Simulation summary

| compound | space group | system | method | remark | result |
|---|---|---|---|---|---|
| Zn<sub>4</sub>BeS<sub>3</sub>Se<sub>2</sub> | R3m, No. 160 | - | PBEsol | - | lowest optical phonon at the zone centre (negative if imaginary) 42.59 cm⁻¹; mean electronic relative permittivity 6.411; long-wavelength refractive index (mean over directions) 2.532; birefringence (extraordinary less ordinary index) 0.010 |
| TaLaMg<sub>2</sub>O<sub>6</sub> | R-3, No. 148 | - | PBEsol | - | lowest optical phonon at the zone centre (negative if imaginary) 74.16 cm⁻¹; mean electronic relative permittivity 4.347; long-wavelength refractive index (mean over directions) 2.085; birefringence (extraordinary less ordinary index) 0.055 |
| MgSrO<sub>4</sub> | C2, No. 5 | - | PBEsol | - | lowest optical phonon at the zone centre (negative if imaginary) 148.2 cm⁻¹; mean electronic relative permittivity 3.433; long-wavelength refractive index (mean over directions) 1.853 |
| ordered Cd<sub>0.4</sub>Zn<sub>0.6</sub>S<sub>0.4</sub>Se<sub>0.6</sub> | R3m, No. 160 | (11-20) biaxial strain, ε = +1% | PBEsol | - | lowest optical phonon at the zone centre (negative if imaginary) 30.29 cm⁻¹ |
| SnPt<sub>2</sub>ZnSr | I-4m2, No. 119 | - | PBEsol | - | lowest optical phonon at the zone centre (negative if imaginary) 78.34 cm⁻¹; resistivity from phonons at 300 K (in the basal plane) 12.98 μΩ cm; resistivity from phonons at 300 K (along c) 18.89 μΩ cm; electron-phonon coupling constant λ 0.418; electrons' mean free path at 300 K 8.885 nm |
| MoNbZr | P3m1, No. 156 | - | PET-OMAD-S (machine-learned potential) | - | lowest optical phonon at the zone centre (negative if imaginary) 139.7 cm⁻¹ |
| Ru<sub>2</sub>YSrGe<sub>2</sub> | P4mm, No. 99 | - | PBEsol | - | lowest optical phonon at the zone centre (negative if imaginary) 107.5 cm⁻¹; resistivity from phonons at 300 K (in the basal plane) 94.47 μΩ cm; resistivity from phonons at 300 K (along c) 72.31 μΩ cm; electron-phonon coupling constant λ 0.444; electrons' mean free path at 300 K 2.614 nm |
| Cu<sub>5</sub>V | Cmmm, No. 65 | - | MACE-MPA-0 (machine-learned potential) | not the ground state | lowest optical phonon at the zone centre (negative if imaginary) 136.5 cm⁻¹ |